Computed values

Ta<sub>2</sub>O<sub>5</sub> (tantalum pentoxide) (space group Pmm2) (under +2.25% shear between [001] and [100]) was studied in PBE, where its hole conductivity effective mass (directional harmonic mean) equals 1.887 m_e, its strain energy equals 1.437 meV/atom and its shearing stress (τ) equals 1.593 GPa.
Within GLLB-SC, PtHfS<sub>2</sub>Se<sub>2</sub> (space group P3m1) (-1% [1-100] uniaxial strain) (remark: doubtful) is found to have a hole conductivity effective mass (directional harmonic mean) of 1.300 m_e.